Task: estimate the DFT (r2SCAN) result for Ba8Bi4O17 in Cm.
Answer: electron density-of-states effective mass 2.3 m0, 300 K effective density of conduction-band states NC 8.6e+19 per cm³, ΔE to next CB 0.66 eV, hole mass 1.4 m0, mh* (DOS) 1.6 m0 and effective density of states in the valence band at 300 K 5.2e+19 per cm³

Q: What does r2SCAN+rVV10 give for AuSb4 in P21/c?
A: The mean atomic volume is 28.4 A^3/atom.